Simulation summary

Calculations on Zr at an interstitial site (Zr$_{i}$) in diamond cubic Si (charge +2, spin 1, about C3v symmetry, nucleus: Si with 4 Si at 2.35 Å, 6.12 Å from the atom with the most spin, mean of 6 alike) with r²SCAN on HSE06 geometries (remark: the isotropic part lacks core polarization) yield an isotropic hyperfine constant a(²⁹Si) of -4.38 MHz and an anisotropic ²⁹Si hyperfine constant b (A∥ = a + 2b) of -0.46 MHz.